{"compound": "AuAgIn", "space_group": "I4mm", "method": "HISS+SOC", "density of states within about 0.2 eV of the Fermi energy [states/eV per atom]": 0.251, "average electron speed at the Fermi level [10⁵ m/s]": 13.55}
{"compound": "TaPd2Zn", "system": "(110) film, about 8 Å thick, with Co for the outermost Pd", "method": "HSE06", "density of states within about 0.2 eV of the Fermi energy [states/eV per atom]": 0.410, "spin polarisation of the electronic states near the Fermi level [%]": 19.34, "largest atomic spin magnetic moment [Bohr magnetons]": 1.897}
{"compound": "V5Cr", "space_group": "Cmmm, No. 65", "system": "(100) surface plane, 6.2 Å film", "method": "PBEsol", "density of states within about 0.2 eV of the Fermi energy [states/eV per atom]": 1.523}
{"compound": "TiCoGe", "space_group": "Pnma, No. 62", "system": "(100) surface plane, 6.1 Å film", "method": "PBEsol", "density of states within about 0.2 eV of the Fermi energy [states/eV per atom]": 0.611}
{"compound": "CaLa2Zn", "space_group": "P4mm, No. 99", "system": "(110) surface plane, 12.9 Å film", "method": "rev-vdW-DF2", "density of states within about 0.2 eV of the Fermi energy [states/eV per atom]": 1.138}
{"compound": "CaPdCuGa", "space_group": "R3m, No. 160", "method": "PBEsol", "density of states within about 0.2 eV of the Fermi energy [states/eV per atom]": 0.465, "average electron speed at the Fermi level [10⁵ m/s]": 7.143, "Hill shear modulus [GPa]": 28.44, "isotropic Young's modulus in the Voigt–Reuss–Hill (VRH) scheme [GPa]": 73.87, "elastic stiffness c11 [GPa]": 149.2, "elastic stiffness c12 [GPa]": 68.33}
{"compound": "Ag4Cu", "space_group": "Cmcm, No. 63", "system": "(100) surface plane, 4.0 Å film", "method": "r²SCAN", "remark": "doubtful", "density of states within about 0.2 eV of the Fermi energy [states/eV per atom]": 0.394}
{"compound": "AuCu2", "space_group": "I4/mmm", "system": "(110) surface, 10.8 Å film", "method": "PBEsol", "density of states within about 0.2 eV of the Fermi energy [states/eV per atom]": 0.342}
{"compound": "ordered Sn0.25Ge0.75", "space_group": "R-3, No. 148", "method": "BLYP", "density of states within about 0.2 eV of the Fermi energy [states/eV per atom]": 0.226}
{"compound": "YNiSiN", "space_group": "P4/nmm, No. 129", "system": "(100) surface plane, 3.6 Å film", "method": "PBEsol", "density of states within about 0.2 eV of the Fermi energy [states/eV per atom]": 0.288}
{"compound": "Mo2AlC", "space_group": "R3m, No. 160", "system": "(11-20) surface plane, 9.0 Å film", "method": "HSE06", "density of states within about 0.2 eV of the Fermi energy [states/eV per atom]": 0.495}
{"compound": "Co2PdNi3", "space_group": "C2/m, No. 12", "method": "r2SCAN+rVV10", "density of states within about 0.2 eV of the Fermi energy [states/eV per atom]": 0.942, "spin polarisation of the electronic states near the Fermi level [%]": -72.30, "largest atomic spin magnetic moment [Bohr magnetons]": 2.020}
{"compound": "TaAs (tantalum monoarsenide)", "space_group": "P6_3/mmc, No. 194", "system": "(10-10) surface plane, 8.7 Å film", "method": "HLE17", "density of states within about 0.2 eV of the Fermi energy [states/eV per atom]": 0.759}
{"compound": "CeRuSn", "space_group": "C2/m, No. 12", "method": "r2SCAN+SOC", "remark": "doubtful: the average over energy may be far from the value at the Fermi level itself, and can even change the other way", "density of states within about 0.2 eV of the Fermi energy [states/eV per atom]": 1.055}
{"compound": "Ti2ZnSn", "space_group": "I4/mmm, No. 139", "system": "(100) surface plane, 8.0 Å film", "method": "PBEsol", "density of states within about 0.2 eV of the Fermi energy [states/eV per atom]": 1.057}
{"compound": "RuRh2NiAl4", "space_group": "P4mm, No. 99", "system": "(110) surface plane, 4.2 Å film", "method": "PBEsol", "density of states within about 0.2 eV of the Fermi energy [states/eV per atom]": 0.712}
{"compound": "HfTi2O", "system": "(100) thin film, about 9 Å thick (on the ordered crystal's own axes), with Mo for the outermost Ti", "method": "PBEsol", "density of states within about 0.2 eV of the Fermi energy [states/eV per atom]": 0.759}
{"compound": "La3Bi2Se", "system": "(10-10) thin film, about 12 Å thick (on the ordered crystal's own axes), with Sb for the outermost Bi", "method": "LDA", "density of states within about 0.2 eV of the Fermi energy [states/eV per atom]": 0.682}
{"compound": "Nb5V", "space_group": "C2/m, No. 12", "system": "(100) surface plane, 19.4 Å film", "method": "r2SCAN+SOC", "density of states within about 0.2 eV of the Fermi energy [states/eV per atom]": 1.292}
{"compound": "Ta3Ru", "space_group": "Fm-3m, No. 225", "method": "r2SCAN+SOC", "density of states within about 0.2 eV of the Fermi energy [states/eV per atom]": 0.552, "average electron speed at the Fermi level [10⁵ m/s]": 5.131}
{"compound": "Nb5Cr4Al", "space_group": "P4/mmm, No. 123", "method": "r²SCAN", "density of states within about 0.2 eV of the Fermi energy [states/eV per atom]": 0.687}
{"compound": "Nb2RuAl3", "space_group": "P6_3/mmc, No. 194", "system": "(10-10) surface plane, 8.9 Å film", "method": "r2SCAN+SOC", "density of states within about 0.2 eV of the Fermi energy [states/eV per atom]": 0.583}
{"compound": "Cu4Zn4Al", "space_group": "I4/mmm, No. 139", "system": "(100) surface plane, 7.8 Å film", "method": "LDA", "remark": "doubtful", "density of states within about 0.2 eV of the Fermi energy [states/eV per atom]": 0.431}
{"compound": "ordered Hf0.25Ti0.75As0.5P0.5", "space_group": "P3m1, No. 156", "system": "(11-20) surface plane, 3.6 Å film", "method": "r²SCAN", "density of states within about 0.2 eV of the Fermi energy [states/eV per atom]": 0.552}
{"compound": "La2Rh2In3", "space_group": "C2/m, No. 12", "method": "r²SCAN", "density of states within about 0.2 eV of the Fermi energy [states/eV per atom]": 0.620}
{"compound": "Ti4SiC2Sb", "space_group": "P-6m2, No. 187", "system": "(11-20) surface plane, 7.8 Å film", "method": "vdW-DF", "density of states within about 0.2 eV of the Fermi energy [states/eV per atom]": 0.520}
{"compound": "Sr3Ga4", "space_group": "Immm, No. 71", "method": "PBEsol", "density of states within about 0.2 eV of the Fermi energy [states/eV per atom]": 0.679}
{"compound": "Ta4Mo", "system": "(001) film, about 8 Å thick ({100} on the underlying cubic axes), with Nb for the outermost Ta", "method": "PBEsol", "density of states within about 0.2 eV of the Fermi energy [states/eV per atom]": 1.183}
{"compound": "Sc5As4Se", "space_group": "Immm, No. 71", "system": "(010) surface plane, 8.1 Å film", "method": "BEEF-vdW", "density of states within about 0.2 eV of the Fermi energy [states/eV per atom]": 0.282}
{"compound": "LaPdGaAl", "space_group": "R3m, No. 160", "system": "(11-20) surface plane, 6.4 Å film", "method": "HSE06", "density of states within about 0.2 eV of the Fermi energy [states/eV per atom]": 0.624}
{"compound": "YRh2Ga2", "space_group": "P4/nmm, No. 129", "system": "(100) surface plane, 8.4 Å film", "method": "PBEsol", "density of states within about 0.2 eV of the Fermi energy [states/eV per atom]": 0.490}
{"compound": "Ti2Ta5", "space_group": "I4/mmm", "method": "HSE06", "density of states within about 0.2 eV of the Fermi energy [states/eV per atom]": 1.238}